Simulation summary

Q: What does r²SCAN give for Cu₃TaSe₃S in R3m?
A: The phonon frequency ω of the mode with the highest Raman intensity is 259 cm-1, the Raman peak area percent (strongest line) is 41, the scattering efficiency of the strongest Raman-active phonon is 1600 ×10⁻⁹ per cm per sr, the total Raman scattering efficiency is 4000 ×10⁻⁹ per cm per sr and the average electronic contribution to the dielectric constant is 6.40.

Q: What does r²SCAN give for ilmenite-type MgGeO₃ in R3̄?
A: The fixed-lattice dE_VBM/dT at 300 K is 0.45 meV/K, the ZPR_v at fixed lattice constants is 389 meV and the VBM renormalization at 300 K without thermal expansion is 451 meV.

Task: estimate the r²SCAN result for ZnSe (zinc selenide) in R3m (T = 300 K).
Answer: 50% thermal conductivity accumulation frequency at 100 nm grain size 68 cm-1 and 90% thermal conductivity accumulation frequency at 100 nm grain size 130 cm-1

Q: What does r²SCAN+SOC give for mobile electrons in ZnGa₂Te₂S₂ in P1?
A: The S (900 K, doping 1e+18 cm⁻³) is -624 μV/K, the S (900 K, doping 1e+19 cm⁻³) is -428 μV/K, the S (900 K, doping 1e+20 cm⁻³) is -246 μV/K and the S (900 K, doping 1e+21 cm⁻³) is -109 μV/K.

Task: estimate the HSE06+SOC result for p-type conduction in Sc₂VO₄(AsO₄) in I4̄m2.
Answer: maximum power factor divided by relaxation time at 300 K 9.7 ×10¹⁰ W/(m K² s), maximum power factor divided by relaxation time at 600 K 29 ×10¹⁰ W/(m K² s) and maximum power factor divided by relaxation time at 900 K 44 ×10¹⁰ W/(m K² s)

Q: What does r²SCAN give for SrSnF₆ (strontium tin fluoride) in R3̄ (remark: without LO-TO splitting)?
A: The highest optical phonon frequency at Γ is 608 cm-1.

Task: estimate the HSE06+SOC result for LaTe₃ (lanthanum telluride) in Cmcm.
Answer: Seebeck coefficient S (undoped, DOS scattering, 300 K) -23 μV/K, Seebeck coefficient S (undoped, DOS scattering, 600 K) -29 μV/K and Seebeck coefficient S (undoped, DOS scattering, 900 K) -33 μV/K

Task: estimate the r²SCAN+rVV10 result for VO(AsO₄) in P2₁/c.
Answer: root-mean-square displacement of oxygen atoms along a at 298 K 0.094 Å, b-axis RMS displacement of O at 298 K 0.103 Å and u_rms,∥c(O, 298 K) 0.093 Å

Q: What does r²SCAN+SOC give for holes in PdAg2S in Cmcm (remark: The undoped crystal's own electrons and holes change the coefficient by 10 μV/K or more up to 10²¹ per cm³ at 300 K, up to 10²¹ at 600 K and up to 10²¹ at 900 K, and the second set's often at heavier doping and lower temperature too. Those values, of which some even have their sign reversed, hang on the overlap, and on giving electrons and holes the same relaxation time. r2SCAN can close a real gap. HSE06 gives these bands no gap)?
A: The S (300 K, doping 1e+18 cm⁻³) is -1 μV/K, the S (300 K, doping 1e+19 cm⁻³) is -1 μV/K, the S (300 K, doping 1e+20 cm⁻³) is -1 μV/K and the S (300 K, doping 1e+21 cm⁻³) is -1 μV/K.

Q: What does r²SCAN+rVV10 give for Cu₂ZnSnTe₂Se₂ in C2 (T = 300 K)?
A: The lattice thermal conductivity along the a axis within a single 100 nm grain is 3.0 W/(m K), the κL along b in a single 100 nm grain is 3.5 W/(m K) and the c-axis lattice thermal conductivity of a single 100 nm grain is 3.5 W/(m K).

Q: What does HSE06+SOC give for p-type conduction in Ca₄NF₅ in Immm?
A: The maximum power factor divided by relaxation time at 300 K is 14 ×10¹⁰ W/(m K² s), the maximum power factor divided by relaxation time at 600 K is 26 ×10¹⁰ W/(m K² s) and the maximum power factor divided by relaxation time at 900 K is 30 ×10¹⁰ W/(m K² s).

Q: What does r²SCAN and r²SCAN+rVV10 give for Cd3ZnTe4 in I-42m?
A: The static dielectric constant is 10.